With r2SCAN's bands fitted to HSE06's (with spin-orbit coupling), we obtain for monoclinic Bi₂AsS₂ (C2/m) an E_g used (HSE06+SOC) of 0.12 eV.
With r2SCAN's bands fitted to HSE06's (with spin-orbit coupling), we obtain for TlSe-type InTlS₂ (temperature: 600, bands: hse06, carriers: holes, doping: 19) an E_g used (HSE06+SOC) of 1.18 eV.
With r2SCAN's bands fitted to HSE06's (with spin-orbit coupling), we obtain for monoclinic LiMg₂InSb₄ (lithium magnesium indium antimonide) (Pc) (temperature: 600, bands: hse06, carriers: holes, doping: 19) an E_g used (HSE06+SOC) of 0.79 eV.
Calculations on Al2Te5 (I4/m) (temperature: 300, bands: hse06, carriers: electrons, doping: 19) with r2SCAN's bands fitted to HSE06's (with spin-orbit coupling) yield an E_g used (HSE06+SOC) of 1.58 eV.
Calculations on monoclinic CuAsTe (C2/c) (temperature: 600, bands: hse06, carriers: electrons, doping: 19) with r2SCAN's bands fitted to HSE06's (with spin-orbit coupling) yield an E_g used (HSE06+SOC) of 0.43 eV.
With r2SCAN's bands fitted to HSE06's (with spin-orbit coupling), we obtain for BaZn2N2 (I41/amd) (temperature: 600, bands: hse06, carriers: holes, doping: 19) an E_g used (HSE06+SOC) of 1.82 eV.
Calculations on InGaTeSe (R3m) (temperature: 600, bands: hse06, carriers: electrons, doping: 19) with r2SCAN's bands fitted to HSE06's (with spin-orbit coupling) yield an E_g used (HSE06+SOC) of 1.04 eV.
Calculations on tetragonal Cu₄MgNb₂Te₈ (copper magnesium niobium telluride) (I-4m2) (temperature: 600, bands: hse06, carriers: holes, doping: 19) with r2SCAN's bands fitted to HSE06's (with spin-orbit coupling) yield an E_g used (HSE06+SOC) of 1.40 eV.
With r2SCAN's bands fitted to HSE06's (with spin-orbit coupling), we obtain for scheelite-type MoPbO₄ (temperature: 900, bands: hse06, carriers: electrons, doping: 19) an E_g used (HSE06+SOC) of 3.58 eV.
With r2SCAN's bands fitted to HSE06's (with spin-orbit coupling), we obtain for Ag2ZnO2 (P21/c) an E_g used (HSE06+SOC) of 1.48 eV.
With r2SCAN's bands fitted to HSE06's (with spin-orbit coupling), we obtain for orthorhombic ZrIBr (Pnnm) (temperature: 900, bands: hse06, carriers: holes, doping: 19) an E_g used (HSE06+SOC) of 0.93 eV.
Calculations on sulvanite-type VCu₃Te₄ (temperature: 600, bands: hse06, carriers: electrons, doping: 19) with r2SCAN's bands fitted to HSE06's (with spin-orbit coupling) yield an E_g used (HSE06+SOC) of 1.00 eV.
Calculations on monoclinic SnPbGeTe₃ (Cm) (temperature: 600, bands: hse06, carriers: holes, doping: 19) with r2SCAN's bands fitted to HSE06's (with spin-orbit coupling) yield an E_g used (HSE06+SOC) of 0.40 eV.
With r2SCAN's bands fitted to HSE06's (with spin-orbit coupling), we obtain for CsSn2GeSb3 (Pnma) (temperature: 900, bands: hse06, carriers: electrons, doping: 19) an E_g used (HSE06+SOC) of 0.95 eV.
Calculations on rhombohedral PbIn₃Ni₄Zr₄Li₃ (R3m) (temperature: 300, bands: hse06, carriers: electrons, doping: 19) with r2SCAN's bands fitted to HSE06's (with spin-orbit coupling) yield an E_g used (HSE06+SOC) of 0.68 eV.
Calculations on BaCuScTe3 (Cmcm) (temperature: 600, bands: hse06, carriers: holes, doping: 19) with r2SCAN's bands fitted to HSE06's (with spin-orbit coupling) yield an E_g used (HSE06+SOC) of 0.65 eV.